Calculated properties

Calculations on a surface Hf atom (bonded to 6 O, and to N of the adsorbate; 0.8 Å below the adsorbate-free surface's top heavy atom; one of 2 alike) beside intact adsorbed Hf(NEtMe)4 on clean m-HfO2(-111) (0.76 nm⁻² coverage) with r2SCAN ΔSCF on r2SCAN+rVV10 geometries (remark: its lab check passed, but had no case like this; less sure for a transition metal in a compound) yield a core-level Hf 4f7/2 binding-energy shift (relative to the substrate's own line) of -0.24 eV, an initial-state part of the Hf 4f7/2 shift (relative to the substrate's own line) of -0.21 eV and a final-state (screening) part of the Hf 4f7/2 shift (relative to the substrate's own line) of -0.03 eV.

Calculations on a Hf atom (in HfI4; bonded to 4 I, and to O of the surface) of reacted HfI4 (inserted into a surface Si-O bond) on dried a-SiO2 slab with a free OH coverage of 1.4 nm⁻² and strained Si exposed at the surface (0.69 nm⁻² coverage) with HSE06 ΔSCF on r2SCAN+rVV10 geometries (remark: not checked against measurements; one small patch, and a learned potential made the glass; the surface is metastable, as it has a lower form; other products may be lower; less sure for a transition metal in a compound) yield a core-level Hf 4f7/2 binding-energy shift (relative to Hf bonded to 4 I in gaseous HfI4) of -0.56 eV.

With HSE06 ΔSCF on r2SCAN+rVV10 geometries, we obtain for a Hf atom (bonded to 4 Cl, and to 3 N of the surface) of intact adsorbed HfCl4 on clean β-Si3N4(0001) slab (0.67 nm⁻² coverage) (remark: not checked against measurements; the surface is metastable, as it has a lower form; partly dissociated, with a bond stretched by over 18%; less sure, as electrons probably drifted into a level that the hole pulls down; less sure for a transition metal in a compound) a core-level Hf 4f7/2 binding-energy shift (relative to Hf bonded to 4 Cl in gaseous HfCl4) of -1.72 eV.